Computed values

Y8Si (space group C2/m) | r²SCAN | largest atomic moment: 0.42 μB | magnetisation: 0.00 T | size of the spin polarisation at Fermi level: 0.00 % | lead of parallel spins over the best other order: -21 meV per magnetic atom